Calculated properties

At the DFT-PBE level, PdNiSn₂ (space group Pmc2₁, no. 26) (+3% uniaxial strain along [010], other dimensions held) shows a computed E_g of 0.00 eV.